{"compound": "amorphous In-Ga-Zn oxide (In:Ga:Zn = 1:3:6)", "system": "In atom (bonded to 5 O; 2.79 Å from the defect) at interstitial H (charge +1; as a hydroxyl; nearest metals Zn at 2.5 Å, In at 2.5 Å, Zn at 2.8 Å, In at 2.8 Å and Zn at 2.8 Å)", "method": "r2SCAN", "remark": "not checked against measurements; a learned potential made the glass; without the cell's charged background, about 0.2 eV higher per unit of positive charge; with the core hole its sign may differ", "In 1s BE shift (initial state only) vs. mean In BE of the defect-free film [eV]": 0.34, "ΔEB(In 1s, initial state) with respect to the same site in the defect-free cell [eV]": 0.18}
{"compound": "pristine Cu(111)", "system": "ordered monolayer of the amine C18H39N (R-NH2 → RNH2*, R = octadecyl), surface density 5.21 molecules per nm², 2 in each cell", "method": "BEEF-vdW on rev-vdW-DF2 geometries", "remark": "this kind of calculation missed its lab check; such changes were mostly too negative", "overlayer-induced change in work function ΔW [eV]": -2.91}
{"compound": "θ-Al2O3", "space_group": "C2/m", "system": "vacancy of Al, charge +1, spin 1, on the Al site with 4 O at a mean 1.77 Å, about C1 symmetry, nucleus: O with 2 Al at 1.89 to 1.90 Å, with the most spin", "method": "r2SCAN on HSE06 geometries", "remark": "the state is in doubt", "CQ(¹⁷O) [MHz]": -14.9, "site spin magnetisation (Voronoi-cell integration) [electrons]": 0.867}
{"compound": "interstitial H in amorphous In-Ga-Zn-O with an In:Ga:Zn atomic ratio of 3:2:1", "system": "174-atom model no. 2", "method": "r2SCAN", "remark": "a learned potential made the glass; the activation energy is too high, to judge by measurements", "long-range migration barrier from the lowest-energy site, charge state +1 [eV]": 1.11}
{"compound": "gas-phase reaction SiH3(NiPr2) + H2O → SiH2(NiPr2)(OH) + H2", "method": "ωB97M-V//PBE0-D3(BJ)", "reaction enthalpy change, ΔH_rxn (298 K) [kJ/mol]": -97.2, "reaction Gibbs energy, ΔrG, at T = 298 K and p = 1 bar [kJ/mol]": -86, "reaction Gibbs energy, ΔrG, at T = 500 K and p = 1 bar [kJ/mol]": -79, "reaction Gibbs energy, ΔrG, at T = 700 K and p = 1 bar [kJ/mol]": -72}
{"compound": "single Hf atom on freestanding 1T-ZrS2 monolayer with two S vacancies at nearest sites on opposite faces", "method": "RPBE on r2SCAN+rVV10 geometries", "remark": "the same calculation in r2SCAN+rVV10 missed its lab check; includes a lasting relaxation of the sheet; the empty opening is metastable", "ΔETS for atom permeation, referenced to the gas-phase atom [eV]": -3.31, "saddle-point energy for permeation through the sheet, relative to an adatom on the pristine sheet [eV]": 1.66}
{"compound": "In2O3 in the amorphous phase", "system": "O atom (bonded to 4 In; to 3 In without the defect; 3.92 Å from the defect) at an O vacancy holding one H (charge +1; as H on metal; the missing O was bonded to 4 In; nearest metals In at 1.8 Å, In at 2.6 Å, In at 2.6 Å, In at 3.6 Å and In at 3.6 Å)", "method": "r2SCAN", "remark": "not checked against measurements; a learned potential made the glass; includes a lasting rearrangement of the glass; without the cell's charged background, about 0.2 eV higher per unit of positive charge; with the core hole its sign may differ", "O 1s BE shift (initial state only) vs. mean O BE of the defect-free film [eV]": -0.06, "ΔEB(O 1s, initial state) with respect to the same site in the defect-free cell [eV]": 0.24}
{"compound": "interstitial H in amorphous Ga2O3", "system": "180-atom sample no. 2", "method": "HSE06 + transition-state theory with r2SCAN prefactors", "remark": "a learned potential made the glass; the activation energy is too high, to judge by measurements", "log10 diffusion coefficient (cm²/s) of the defect with charge +1 at T = 100 °C": -17.8, "log10 diffusion coefficient (cm²/s) of the defect with charge +1 at T = 200 °C": -14.3, "log10 diffusion coefficient (cm²/s) of the defect with charge +1 at T = 300 °C": -12.0, "log10 diffusion coefficient (cm²/s) of the defect with charge +1 at T = 400 °C": -10.4}
{"compound": "reaction Mo(N(CH3)2)4* → Mo(N(CH3)2)3* + N(CH3)2* on Mo/N-terminated β-Mo2N(001)", "method": "r2SCAN+rVV10//rev-vdW-DF2", "remark": "the same calculation in rev-vdW-DF2 missed its lab check", "apparent activation barrier, referenced to the gas-phase reactant [eV]": -4.76}
{"compound": "MnP-type RhSi(011) slab in which one Rh atom 0.8 Å below the Si-terminated surface is replaced by Ge", "system": "indexed with b < a < c, Ge off-site after relaxation", "method": "BEEF-vdW on rescaled rev-vdW-DF2 geometries", "remark": "the same calculation in rev-vdW-DF2 missed its lab check on pure metals; metastable, as the impurity lies lower away from the site", "substitution energy of Ge for Rh relative to bulk Ge and bulk Rh [eV]": 1.89}
{"compound": "gaseous Se(NHMe)2", "system": "name: bis(methylamido)selenium", "method": "r2SCAN-D4//ωB97X-D3(BJ)", "remark": "not checked against measurements", "vertical ionisation energy (VIE) [eV]": 8.19, "adiabatic ionisation potential (AIP) [eV]": 7.40}
{"compound": "monoclinic HfO2", "space_group": "P21/c", "system": "Zr on Hf's site next to interstitial N, charge +3, C1 symmetry", "method": "PBEsol at r2SCAN's lattice", "remark": "the structure may be metastable in r2SCAN", "average distance between the defect N and its 3 neighbouring O atoms in a supercell of 96 lattice sites sampled at a single k-point [Å]": 1.423}
{"compound": "monoclinic P21/c Hf0.5Zr0.5O2 co-doped with Ga (12.5%) and Nb (12.5%) on the cation sublattice", "system": "cell and ions relaxed to zero stress, single Hf12Zr12Ga4Nb4O64 SQS cell", "method": "r2SCAN+rVV10", "monoclinic cell angle [deg]": 98.5, "volume per cation [Å3]": 33.93}
{"compound": "gas-phase reaction IrO2H⁻ → Ir(O)H⁻ + O", "method": "ωB97M-V//ωB97X-D3(BJ)", "remark": "not checked against measurements; unsure, as CCSD(T) disagrees", "dissociation energy (T = 0 K) [eV]": 5.61}
{"compound": "bulk Co", "space_group": "P63/mmc", "system": "etch reaction Co(s) + 2 HCl(g) + NH3(g) → CoCl2(NH3)(g) + H2(g)", "method": "rev-vdW-DF2//r2SCAN+rVV10", "remark": "only r2SCAN+rVV10 has a lab check's verdict", "overall reaction energy per removed atom [eV]": 0.36}
{"compound": "α-quartz SiO2(10-10) with 7.6 vicinal silanols per nm²", "system": "etch step (*O)3SiF + HF(g) + H2O(g) → (*O)2SiF2 + *OH + H2O(g) (HF breaking the Si-O back bond, with H2O as the proton's relay), 1.31 nm² cell", "method": "transition-state theory on rev-vdW-DF2//r2SCAN+rVV10", "remark": "r2SCAN+rVV10 missed its lab check on barriers; a higher saddle may lie on the way; a lower path may exist; the reference surface relaxed to a lower form", "log10 of the rate constant (s⁻¹) from the adsorbed state at 25 °C": -17.8, "log10 of the rate constant (s⁻¹) from the adsorbed state at 250 °C": -5.4, "log10 of the rate constant (s⁻¹) from the adsorbed state at 600 °C": 1.2}
{"compound": "(30-34) twinning boundary in the WC-type phase of MoP", "method": "r2SCAN + Landauer transport", "remark": "this method missed its lab check on pure metals' clean boundaries", "areal resistance [fΩ m²]": 2.30, "average electron reflection coefficient [%]": 61.9, "area-normalized Landauer conductance [×10¹⁵ S/m²]": 0.2684}
{"compound": "gaseous GeH3(NEtMe)", "system": "name: (ethylmethylamino)germane", "method": "PBE0-D3(BJ)//ωB97X-D3(BJ)", "remark": "not checked against measurements", "vertical ionisation energy (VIE) [eV]": 8.08, "adiabatic ionisation potential (AIP) [eV]": 7.47}
{"compound": "amorphous In-Ga mixed oxide with a molar In-to-Ga ratio of 1:5", "system": "Ga atom (bonded to 5 O; 3.84 Å from the defect) at interstitial H (charge +1; as a hydroxyl; nearest metals Ga at 2.4 Å, Ga at 2.6 Å, In at 2.7 Å, Ga at 2.9 Å and Ga at 3.6 Å)", "method": "LAK on r2SCAN geometries", "remark": "such values missed their lab check; a learned potential made the glass", "⁷¹Ga C_Q [MHz]": -21.3}
{"compound": "gas-phase dissociative ionization e⁻ + Si(nBu)F3 → SiF3⁺ + nBu + 2 e⁻", "method": "B2GP-PLYP-D3(BJ)//ωB97X-D3(BJ)", "remark": "not checked against measurements", "thermodynamic threshold energy at 0 K [eV]": 13.25}
{"compound": "amorphous indium gallium zinc oxide with an atomic ratio of In:Ga:Zn = 2:3:1", "system": "In atom (neighbours O at 2.14, 2.14, 2.14, 2.22, 2.24 and 2.32 Å; nearest metal Zn at 3.17 Å; 4.65 Å from the defect) at an O vacancy (charge +1; the missing O was bonded to 1 In, 1 Ga and 1 Zn; nearest metals Ga at 1.7 Å, Zn at 2.0 Å, In at 2.1 Å, In at 3.2 Å and Zn at 3.5 Å)", "method": "LAK on r2SCAN geometries", "remark": "not checked against measurements; a learned potential made the glass; the isotropic part lacks core polarization; this form is never the stable one in HSE06", "Fermi contact term for ¹¹⁵In [MHz]": 48.8, "principal ¹¹⁵In hyperfine coupling constant of least magnitude [MHz]": 47.5, "intermediate-magnitude principal value of the ¹¹⁵In hyperfine tensor [MHz]": 47.6, "¹¹⁵In HFCC (largest-magnitude principal component) [MHz]": 51.3}
{"compound": "dissociation of adsorbed Al(C2H5)I2 into adsorbed AlI2 and C2H5 on the Al-terminated Al3Ti(110) surface", "method": "rev-vdW-DF2", "remark": "this method puts whole depositions too far uphill", "reaction energy at infinite separation of the adsorbed species [eV]": 0.21}
{"compound": "free-standing ZrO2 slab (parent phase: polar orthorhombic Pca21, orientation: (100), cation layers: 4)", "system": "bare slab, in-plane cell relaxed, areas taken before relaxation, polar axis [001]", "method": "r2SCAN+rVV10", "remark": "not checked against measurements", "effective coordination number in cation layer 1, counted from the surface with the higher vacuum level": 5.0, "effective coordination number in cation layer 2, counted from the surface with the higher vacuum level": 6.6, "effective coordination number in cation layer 3, counted from the surface with the higher vacuum level": 6.2, "effective coordination number in cation layer 4, counted from the surface with the higher vacuum level": 4.9}
{"compound": "Mo(110) with half a monolayer of O adsorbed at three-fold hollows in a (2×1) pattern", "system": "C atom (in C2H5S; bonded to 2 H, C and S) of reacted EtSH (split into C2H5S (on Mo) and H (on Mo)), coverage 0.89 × 10¹⁴ cm⁻²", "method": "r2SCAN on r2SCAN+rVV10 geometries", "remark": "other products may be lower", "ground-state QTAIM charge of C [e]": -0.09, "Bader charge on core-ionised C, counting the hole's positive charge [e]": -1.08, "screening electrons gained by the adsorbate with the core hole (Bader count, which overstates charge transfer)": 0.67}
{"compound": "wurtzite ZnO", "space_group": "P63mc", "system": "C on Zn's site, charge +2, C relaxed off the site, no free-carrier scattering, 1e20 defects/cm³", "method": "r2SCAN + T-matrix and Boltzmann transport", "remark": "this method missed its lab check on dopants that give free carriers; the defect's scattering is probably a little low; rough, as an atom is too loosely held to be harmonic", "in-plane (⊥ c) lattice thermal conductivity at 300 K [W m-1 K-1]": 14.3, "κph(300 K) along c [W m-1 K-1]": 19.2}
{"compound": "amorphous InGaZnO4 of low density (5.24 g/cm³)", "system": "O atom (bonded to 1 In, 2 Ga and 1 Zn; 3.07 Å from the defect) at interstitial H (charge -1; as a hydroxyl; nearest metals Zn at 2.5 Å, In at 2.7 Å, In at 2.9 Å, Zn at 3.0 Å and In at 3.4 Å)", "method": "LAK on r2SCAN geometries", "remark": "such values missed their lab check; a learned potential made the glass; the structure isn't a minimum in HSE06; it may ionize in a larger cell; metals trap two of the electrons, and in HSE06 such forms are almost never as stable as charge +1; the sign means little, as η is near 1", "¹⁷O quadrupolar coupling constant C_Q [MHz]": 2.84}
{"compound": "c-Si", "system": "substitutional Ir dopant (Ir_Si), minimum-energy configuration at every charge state", "method": "DD-r2SCAN", "elastic dipole P at charge +1, Fermi level at the valence band maximum, with Pij = P δij (positive for expansion of the host) [eV]": -1.6}
{"compound": "Al(111) surface carrying 7.3 adsorbed iodine atoms per nm², with no termination before adsorption", "system": "0.83 nm² surface cell", "method": "r2SCAN+rVV10", "remark": "a rebuilt layer, which a real surface needn't reach; from a provisional projection", "mean ICOHP per I-Al bond, added I with 1 Al neighbors [eV]": -5.85, "ICOBI_avg (I–Al) for added I with 1 I–Al bonds": 1.00}
{"compound": "N-doped amorphous In-Ga-O (one N_O, In:Ga = 1:2)", "system": "at an O site with original Ga–O bond lengths of 1.88, 1.91 and 1.95 Å", "method": "r2SCAN", "remark": "a learned potential made the glass; not checked against measurements, and a related check on crystals missed; the RPA puts such levels lower in energy; one site in one model", "transition level ε(1+/1-) measured down from the CBM [eV]": 0.90}
{"compound": "reaction O2* → 2 O* on Si-terminated hexagonal MoSi2(10-11)", "method": "rev-vdW-DF2", "remark": "not checked against measurements", "reaction energy at infinite separation of the adsorbed species [eV]": -4.03}
{"compound": "gas-phase GeF2I2 fragmenting into GeF2I and atomic iodine", "method": "CCSD(T)//ωB97X-D3(BJ)", "remark": "not checked against measurements", "BDE at 0 K [eV]": 2.55}
{"compound": "a Si dangling bond (backed by two Si and one O) near the interface of HfO2/SiO2 on Si(001)", "system": "0.5 Å into the Si from interface 4, the lower (001) face of Si against SiO2, total charge 0, reaction: among the atoms of Si-H + HF, a step that breaks Si-H, O-H and Hf-F and forms Si-F, Hf-H and H-H", "method": "r2SCAN + harmonic transition-state theory", "remark": "one path at one site in one model; a more direct path may be much lower; only H's modes are counted; no tunnelling; not checked against measurements", "reverse H/D kinetic isotope effect at 125 °C": 2.0, "reverse H/D kinetic isotope effect at 400 °C": 1.9}